r²SCAN on HSE06 geometries gives a substitutional Al impurity neighboring a substitutional Au impurity in diamond cubic elemental silicon (charge -1, spin 1/2, about Cs symmetry, nucleus: Si with 4 Si at 2.35 to 2.37 Å, 2.36 Å from the atom with the most spin, mean of 2 alike) (remark: the isotropic part lacks core polarization) an isotropic hyperfine constant a(²⁹Si) of -16.6 MHz and a b(²⁹Si) (A∥ = a + 2b) of -3.56 MHz.